Computed values

Compound; System; Method; Remark; Result
Mo(110)-(2×1)-O (0.5 ML, threefold hollow sites); "bis(ethylcyclopentadienyl)ruthenium adsorbed on a full inhibitor layer of butanethiol (bound by BuSH → C4H9S* + ½ H2; 5.0 per nm²), simulation cell cross-section 1.82 nm²"; rev-vdW-DF2//r2SCAN+rVV10; not checked against measurements; E_ads of the molecule (negative = bound) -0.71 eV
a-HfO2 (6.7 OH/nm²); reaction O-H* + CoCp2 → O-Co(C5H5)* + CpH (CoCp2 = bis(cyclopentadienyl)cobalt), simulation cell cross-section 1.19 nm²; optB88-vdW//r2SCAN+rVV10; "not checked against measurements; its electronic state is in doubt; one patch of a glass that a learned potential made"; "reaction energy from the separated reactants to the separated products 0.38 eV; by-product desorption energy 0.97 eV"